Computed values

Q: What does strained cells' levels (r2SCAN, without spin-orbit coupling) give for bismuth scandium oxide (Bi₃ScO₆) [R3̄, #148]?
A: The deformation potential constant E1 for electrons is 1.3 eV.

Q: What does strained cells' levels (r2SCAN, without spin-orbit coupling) give for InGeTe₃ [R3̄, #148] (temperature: 600, bands: hse06, carriers: electrons, doping: 19)?
A: The deformation potential constant E1 for electrons is 4.1 eV.

Task: estimate the strained cells' levels (r2SCAN, without spin-orbit coupling) result for In3AlP4 [P-43m].
Answer: deformation potential constant E1 for electrons 6.4 eV

Q: What does strained cells' levels (r2SCAN, without spin-orbit coupling) give for magnesium zinc telluride (MgZnTe₂) [I4̄2d, #122] (temperature: 900, bands: hse06, carriers: electrons, doping: 19)?
A: The deformation potential constant E1 for electrons is 5.5 eV.

Task: estimate the strained cells' levels (r2SCAN, without spin-orbit coupling) result for ZnSc2Se4 [Fd-3m].
Answer: deformation potential constant E1 for electrons 1.3 eV

Q: What does strained cells' levels (r2SCAN, without spin-orbit coupling) give for Mg2CdTe3 [Cc]?
A: The deformation potential constant E1 for electrons is 4.0 eV.

Task: estimate the strained cells' levels (r2SCAN, without spin-orbit coupling) result for Rb2CuTaTe4 [Fddd].
Answer: deformation potential constant E1 for electrons 0.5 eV

Task: estimate the strained cells' levels (r2SCAN, without spin-orbit coupling) result for strontium bismuth selenide (SrBi₂Se₄) [R3̄m, #166].
Answer: deformation potential constant E1 for electrons 3.4 eV

Q: What does strained cells' levels (r2SCAN, without spin-orbit coupling) give for CsSb2S4 [P-1]?
A: The deformation potential constant E1 for electrons is 2.1 eV.

Q: What does strained cells' levels (r2SCAN, without spin-orbit coupling) give for Zn₂SiTe₄ [I4̄, #82] (temperature: 600, bands: hse06, carriers: electrons, doping: 19)?
A: The deformation potential constant E1 for electrons is 2.5 eV.

Task: estimate the strained cells' levels (r2SCAN, without spin-orbit coupling) result for Bi₂Te₂S [R3̄m, #166].
Answer: deformation potential constant E1 for electrons 5.1 eV

Q: What does strained cells' levels (r2SCAN, without spin-orbit coupling) give for chalcopyrite magnesium silicon phosphide?
A: The deformation potential constant E1 for electrons is 3.9 eV.

Task: estimate the strained cells' levels (r2SCAN, without spin-orbit coupling) result for Ag₂MgGeS₄ [Pc, #7] (temperature: 600, bands: hse06, carriers: electrons, doping: 19).
Answer: deformation potential constant E1 for electrons 4.3 eV

Q: What does strained cells' levels (r2SCAN, without spin-orbit coupling) give for stannite copper zinc germanium sulfide [I4̄2m, #121]?
A: The deformation potential constant E1 for electrons is 6.2 eV.

Task: estimate the strained cells' levels (r2SCAN, without spin-orbit coupling) result for lithium antimonide [P6₃/mmc, #194].
Answer: deformation potential constant E1 for electrons 2.6 eV

Task: estimate the strained cells' levels (r2SCAN, without spin-orbit coupling) result for Na2GeS3 [P21/c].
Answer: deformation potential constant E1 for electrons 1.1 eV